Within ωB97M-V/SMD//B3LYP-D4 with no outer waters, [NbO(C$_6$H$_4$O$_2$)(OH)$_2$(H$_2$O)]− in water (distorted octahedral, singlet, ligand bound by 2 phenolic O; ligand, in any protonation state: catecholate) is found to have a Wiberg bond order from Nb to the ligand's phenolic O of 0.56, a Nb–oxo bond order (Wiberg) of 1.73, a smallest WBI between Nb and coordinated OH⁻ of 0.78, a highest Wiberg bond index (WBI) between Nb and a hydroxide ligand of 0.79 and a niobium–water Wiberg bond order (WBO) of 0.14.